Calculated properties

hafnon (HfSiO4), iron-for-silicon substitution; HSE06 hybrid DFT (remark: this method missed its lab check on levels); PL band width W(300 K) for hole capture by the -2 state 0.73 eV